At the r2SCAN level, polar orthorhombic (Pca21) HfO<sub>2</sub> with Al on 12.5% of the cation sites and F on 6.25% of the anion sites (stress-free, Hf<sub>28</sub>Al<sub>4</sub>O<sub>60</sub>F<sub>4</sub> SQS supercell, one configuration) (remark: not checked against measurements; a more distorted form of the stress-free polar phase is lower) shows an average high-frequency dielectric constant ε<sub>∞</sub> of 4.40.